DFT results

## Li18Cu12P13 (R3), wavelength: 633, thickness: 10
r2SCAN, from the optical spectrum results
plasma energy of the free electrons: 3.36 eV

## PdBi2 (No. 225)
r2SCAN+rVV10, from the optical spectrum results
plasma energy of the free electrons: 5.86 eV

## Y2In (P63/mmc), wavelength: 633, thickness: 10
r2SCAN, from the optical spectrum results
plasma energy of the free electrons: 2.66 eV

## BaMg5In2Te (No. 139)
r2SCAN+rVV10, from the optical spectrum results
plasma energy of the free electrons: 4.71 eV

## NaCu4S4 (No. 164)
r2SCAN+rVV10, from the optical spectrum results
plasma energy of the free electrons: 2.89 eV

## ThMg3C (No. 63), wavelength: 532, thickness: 10
PBEsol, from the optical spectrum results
plasma energy of the free electrons: 4.00 eV

## Ta2Nb (I4/mmm)
r2SCAN, from the optical spectrum results
plasma energy of the free electrons: 8.31 eV

## Lu2NiSn6 (No. 65)
r2SCAN, from the optical spectrum results
plasma energy of the free electrons: 4.74 eV